At the r2SCAN level, a two-dimensional crystal of In3AlGa2S3Se3 (remark: doubtful: the cell and its end members may not have kept one structure) shows an enthalpy of mixing from the two-dimensional end members InGaSSe and InAlSSe of the same structure type of -2.764 meV per atom.